Crystal & Space group & Case & Theory & Remark & Result \\
\hline
interstitial H near the interface of Al2O3 on Ge(001) & - & 3.9 Å into the Ge from interface 1, the upper (001) face of Ge against Al2O3, bonded to 2 Ge at charge +1, bonded to 1 Ge at charge -1 & r²SCAN & one site in one model; a metastable level in HSE06; the same calculation in HSE06 missed its lab check & thermodynamic transition level ε(+1/0) relative to the Ge valence band maximum 0.16 eV; thermodynamic transition level ε(0/-1) relative to the Ge valence band maximum 0.12 eV \\
free-standing (100) slab of polar orthorhombic (Pca21) HfO$_2$ with 6 cation layers & - & c as the polar axis, adsorbate-free 1×2 supercell of area 51 Å² containing 1 Be_Hf and 1 V_O, dopants in the second cation layer from the surface & r²SCAN on r²SCAN+rVV10 geometries & not checked against measurements & Be solution energy with wurtzite BeO as the Be source and monoclinic HfO$_2$ as the sink 1.444 eV per Be; vacuum-level step change ΔΔE_vac (doped minus undoped, dopant side minus opposite side) 0.18 eV \\
an O vacancy near the interface of amorphous HfO2 on amorphous Al2O3 & - & 0.9 Å into the amorphous Al2O3 from interface 1, at a site bonded to 2 Al + 1 Hf & TASK & one site in one model; a lower structure may be missing; the same calculation in HSE06 missed its lab check & +2/0 trap level above the valence band edge of amorphous HfO$_2$ 3.28 eV \\
amorphous In-Zn oxide (In:Zn = 2:1) & - & In atom (bonded to 5 O; to 6 O without the defect; 3.03 Å from the defect) at an O vacancy holding two H (charge 0; as two H on metals; the missing O was bonded to 4 In; nearest metals In at 1.7 Å, In at 2.4 Å, In at 2.4 Å, In at 2.8 Å and Zn at 3.7 Å) & r²SCAN & not checked against measurements; a learned potential made the glass; includes a lasting rearrangement of the glass; with the core hole its sign may differ & initial-state chemical shift of the In 1s binding energy from its mean in the defect-free film 0.17 eV; initial-state In 1s core-level shift (CLS) from the same atom's binding energy in the pristine structure 0.38 eV \\
β-Si$_3$N$_4$(0001) with surface densities of 6.0 nm⁻² for NH$_2$ and 6.0 nm⁻² for NH & - & band of the wag of CH2 bonded to two C (mixed with the C-C stretch of CH2 bonded to two C; C-C stretch of CH bonded to two C and Ru; the lower in wavenumber of 2 such; one mode per cell) at the reacting site after the step Ru(chd)(CO)3 → Ru(chd)(CO)2* + CO (chd = 1,3-cyclohexadiene), 1.5 nm² surface cell & r²SCAN+rVV10 & the product may have lower forms & participation of the named motion in the band 39 % \\
HfZrO$_4$ (hafnium zirconium oxide) & Pc & Y substituting for Hf complexed with Ti substituting for Hf (YHf–TiHf), polar orthorhombic phase, Hf and Zr in alternate (001) planes, charge 0, spin 1/2, about C1 symmetry, nucleus: Zr with 7 O at 2.03 to 2.25 Å, 3.18 Å from the atom with the most spin & r²SCAN on HSE06 geometries & not checked against measurements; a lower, rearranged state exists & C$_Q$(⁹¹Zr) -31.2 MHz \\
W & Pm-3n & Be migration by the vacancy mechanism, on W's site, paired with a vacancy of W & r²SCAN & - & net Bader charge of the Be atom in the transition state 1.35 e; transition-state beryllium magnetic moment 0 Bohr magnetons; relaxation volume ΔV$_{rel}$ at the transition state -11.9 Å³; d$_{min}$(Be-W) at the TS 2.46 Å \\
reaction Ni(CH3CH(CH2)NC(CH3)NCH(CH3)CH3)* → Ni* + CH3CH(CH2)NC(CH3)NCH(CH3)CH3* on Ni/Si-terminated NiSi(010) (axes b < a < c) & - & - & r²SCAN+rVV10//rev-vdW-DF2 & the same calculation in rev-vdW-DF2 missed its lab check; the barrier may be too low, as DFT didn't follow the whole path & activation energy (E$_a$) relative to the adsorbed reactant state 1.34 eV \\
t-HfO$_2$ & - & Sn substituting for Hf (SnHf) & DD-RSH-CAM & a further charge may be stable & highest stable defect charge state 0.00 e; lowest stable charge state q -2 e \\
amorphous In-Zn oxide (In:Zn = 1:2) & - & O atom (bonded to 4 Zn; 2.97 Å from the defect) at interstitial H (charge +1; as a hydroxyl; nearest metals Zn at 2.5 Å, In at 2.6 Å, Zn at 2.6 Å, Zn at 2.6 Å and In at 3.0 Å) & r²SCAN & not checked against measurements; a learned potential made the glass; includes a lasting rearrangement of the glass; without the cell's charged background, about 0.2 eV higher per unit of positive charge; with the core hole its sign may differ & initial-state chemical shift of the O 1s binding energy from its mean in the defect-free film -0.12 eV; initial-state O 1s core-level shift (CLS) from the same atom's binding energy in the pristine structure -0.08 eV \\
TaSi2 & P6222 & free-standing 0.22 nm thick (0001) film, 1 atomic layer, 300 K, current along [10-10] & RPBE on rescaled r²SCAN geometries & not checked against measurements; the relaxation wasn't fully converged & ballistic-limit G/W (chemical potential shift Δμ = -0.2 eV) 5.67 G₀/nm; ballistic-limit G/W (chemical potential shift Δμ = -0.1 eV) 5.98 G₀/nm; ballistic-limit G/W (chemical potential shift Δμ = +0.1 eV) 5.10 G₀/nm; ballistic-limit G/W (chemical potential shift Δμ = +0.2 eV) 4.36 G₀/nm \\
bare Cu(110) surface & - & O atom (in ClMoO2; bonded to Mo, and to 2 Cu of the surface) of the adsorbed product of the step MoO2Cl2 → MoO2Cl* + Cl*, adsorbate coverage of 0.93 per nm² & RPBE ΔSCF on r²SCAN+rVV10 geometries & its lab check passed, but had no case like this; not fully relaxed in its magnetic state; the product may have lower forms & O 1s binding energy (referenced to the Fermi level, calibrated to one measured line) 530.33 eV \\